Computed values

BaCd2Sb (P4mm) | DFT-HSE06 | computed band gap E_g 0.00 eV
tetragonal Sc3CoIn2 (No. 123) | DFT-PBEsol | B_0 86 GPa
orthorhombic Sc3SeTe2 (No. 71) | DFT-HSE06 | heat of formation -1.42 eV per atom
orthorhombic PtCuS2 (No. 53) | DFT-PBEsol | Debye temperature from elastic constants 217.6 K